Computed values

compound & symmetry & case & functional & remark & formation energy [eV] \\
\hline
rhombohedral AlIn2ScO6 & R3, #146 & neutral Al antisite on the Sc site (AlSc), 40-atom simulation cell, with respect to the elemental phases & DFT-PBEsol & - & 1.64 \\
WMoS3Se & P3m1 & neutral W-on-Mo antisite, 24-atom cell, from the pure elements & SevenNet-0+D3(BJ) (machine-learned potential) & - & 0.14 \\
orthorhombic Al2Ni2CoTi & Amm2, #38 & neutral Ni vacancy (VNi) (next to 6 Al, 2 Co, 4 Ni and 2 Ti), 24-atom simulation cell, with respect to the elemental phases & MACE-MPA-0 (machine-learned potential) & - & 1.32 \\
TiWTa4Al18 & Cmmm & neutral Al vacancy (next to 8 Al, 2 Ta, 1 Ti and 1 W), 48-atom cell, from the pure elements & DFT-r2SCAN & doubtful: it includes the strain energy of another functional's geometry & 2.44 \\
ordered AlTe0.5Se0.5 & - & neutral Te vacancy (VTe) in a sheet, 36-atom simulation cell, with respect to the elemental phases & DFT-PBE & doubtful: it includes the strain energy of another functional's geometry & 1.75 \\
monoclinic Cd4SSe2Te & Pm, #6 & neutral Te antisite on the Se site (TeSe) (site 1 of 2), 32-atom simulation cell, with respect to the elemental phases & MACE-MPA-0+D3(BJ) (machine-learned potential) & - & 0.54 \\
tetragonal WS3 & P4/ncc, #130 & neutral S antisite on the W site (SW), 32-atom supercell, W-rich conditions & WC & doubtful: it includes the strain energy of another functional's geometry & 3.93 \\
hexagonal CuSrP & P63/mmc, #194 & neutral Cu antisite on the P site (CuP), 24-atom simulation cell, with respect to the elemental phases & DFT-PBE & doubtful: it includes the strain energy of another functional's geometry & 3.19 \\
HfZrO4 & P-4m2 & neutral Hf vacancy, 24-atom cell, from the pure elements & DFT-PBEsol & - & 16.76 \\
hexagonal Al9PdCoEu & P-6m2, #187 & neutral Co antisite on the Al site (CoAl) (10-fold site), 24-atom simulation cell, with respect to the elemental phases & DFT-PBEsol & - & 0.13 \\
Zn4GeSiO8 & I-4 & neutral Zn interstitial, 28-atom cell, from the pure elements & DFT-PBEsol & - & 3.11 \\
trigonal ordered Ga0.5Al0.5N & P3m1, #156 & neutral Al vacancy (VAl) (site 1 of 3), 48-atom simulation cell, with respect to the elemental phases & DFT-r2SCAN & - & 9.06 \\
pyrite-type SiP2 & - & neutral Si vacancy (VSi), 24-atom supercell, P-rich conditions & PBEsol+D3(BJ) & doubtful: it includes the strain energy of another functional's geometry & 2.83 \\
HfSnGe2O8 & I-4 & neutral O vacancy (2-fold site), 24-atom cell, from the pure elements & DFT-PBE & - & 3.65 \\
BaTa3O6 & Cm & neutral Ta interstitial, 30-atom cell, from the pure elements & DFT-r2SCAN & doubtful: it includes the strain energy of another functional's geometry & 4.20 \\
rhombohedral ordered Sn0.5Ge0.25Si0.25 & R3m, #160 & neutral Si antisite on the Ge site (SiGe), 28-atom simulation cell, with respect to the elemental phases & DFT-r2SCAN & doubtful: it includes the strain energy of another functional's geometry & 0.28 \\
trigonal WHfN2 & P3, #143 & neutral Hf vacancy (VHf) (3-fold site), 36-atom simulation cell, with respect to the elemental phases & DFT-PBE & - & 4.84 \\
monoclinic FeCo & P21/m, #11 & neutral Co antisite on the Fe site (CoFe), 32-atom supercell, Fe-rich conditions & DFT-PBEsol & - & 0.09 \\
InSnPBr & R3m & neutral Sn-on-P antisite, 28-atom cell, from the pure elements & DFT-r2SCAN & doubtful: it includes the strain energy of another functional's geometry & 0.83 \\
trigonal ordered Ge0.125Si0.875 & P3m1, #156 & neutral Si vacancy (VSi) (site 3 of 7), 32-atom supercell, Ge-rich conditions & rSCAN & doubtful: it includes the strain energy of another functional's geometry & 2.89 \\
rhombohedral RbO3Cl & R3m, #160 & neutral O vacancy (VO), 35-atom simulation cell, with respect to the elemental phases & SevenNet-0 (machine-learned potential) & - & 0.81 \\
trigonal TaSi3C4 & P3m1, #156 & neutral Si vacancy (VSi) (site 2 of 3), 32-atom simulation cell, with respect to the elemental phases & DFT-PBE & doubtful: it includes the strain energy of another functional's geometry & 4.94 \\
monoclinic SnVSe4 & P2/m, #10 & neutral interstitial Cu (Cu_i), 24-atom simulation cell, with respect to the elemental phases & PBE+D3(BJ) & - & -0.26 \\
hexagonal NbPBr & P-6m2, #187 & neutral Nb vacancy (VNb) (next to 6 P), biaxially strained by -0.75% in the (0001) plane, supercell of 24 atoms, pure-element chemical potentials & PET-OMAD-S (machine-learned potential) & doubtful: it includes the strain energy of another functional's geometry & 2.63 \\